the gas-phase reaction Ru(chd)(CO)3 → Ru(chd)(CO)2 + CO (chd: 1,3-cyclohexadiene) was studied in r2SCAN-D4//PBE0-D3(BJ) (remark: this method missed its lab check), where its ΔH_diss(298 K) of the bond equals 182.0 kJ/mol.

Within scalar-relativistic CCSD(T), an isolated pair of neutral Os atoms (lowest electronic state found, relative to the separate atoms) (remark: not checked against measurements; lacks spin-orbit coupling, which matters here) is found to have an interaction potential at an internuclear distance of 1.1 Å of 176.5 eV, an interaction potential at an internuclear distance of 1.2 Å of 105.8 eV, an interaction potential at an internuclear distance of 1.3 Å of 62.37 eV, an interaction potential at an internuclear distance of 1.4 Å of 35.42 eV, an interaction potential at an internuclear distance of 1.5 Å of 18.93 eV and an interaction potential at an internuclear distance of 1.6 Å of 8.953 eV.

the gas-phase reaction Al(hfac)I2 → Al(hfac)I + I (hfac: hexafluoroacetylacetonate) was studied in a collision-limit estimate on CCSD(T)//PBE0-D3(BJ) with Lindemann falloff (remark: not checked against measurements), where its log10 of the upper-bound first-order rate constant (s⁻¹) at 300 °C under 100 Pa of N₂ equals -8.3.

Within r²SCAN, the (314̄0) 180° domain wall in wurtzite GaN (an IDB* with a kink every 3½ cells, whose step moves those kinks, at +1% biaxial strain across the polar axis) (remark: not checked against measurements) is found to have a domain wall energy density of 337.8 mJ/m², a DW migration barrier (whole wall, one step) of 141.7 mJ/m² and a polarization difference across the domain wall of 259.6 μC/cm2.